compound	space group	system	theory	remark	result	measured
La1 Os1 Si3	I4mm, No. 107	-2% biaxial strain parallel to (001)	PET-OMat-S (machine-learned potential)	without LO-TO splitting	highest optical phonon frequency at Γ 401 cm⁻¹	-
Br4 Cl2 Rb2 Zr1	C2/m, No. 12	uniaxially strained by -2% along [010]	r2SCAN	-	static relative permittivity 8.8	-
Al1 O6 Sn2 Ta1	R3̄, No. 148	-	PBEsol	-	K_0 157 GPa	-
cubic GeTe	Fm-3m	-	rVV10	-	calculated band-gap energy 0.56 eV	GeTe (R3m): optical gap 0.5 eV